Calculated properties

P3Cl [Cmc21] was studied in rVV10 (remark: without LO-TO splitting), where its highest zone-center phonon frequency equals 450 cm-1.
Within HSE03, HfNbIn [I4mm, No. 107] is found to have a volume of 20.5 Å³/atom.
Within mBEEF, Y2Ni8SnGe [Immm] is found to have a formation energy of -0.48 eV/atom.
Within TASK, ScRuCo<sub>2</sub>C [P4/mmm, No. 123] ((001) biaxial strain, ε = -2%) is found to have a net magnetic moment of 0.20 μB/atom.